{"compound": "gaseous V(NtBu)Br3⁺", "system": "doublet, cation of: tribromo(tert-butylimido)vanadium", "method": "ωB97X-D3(BJ)", "largest Br–V–N bond angle [degrees]": 106}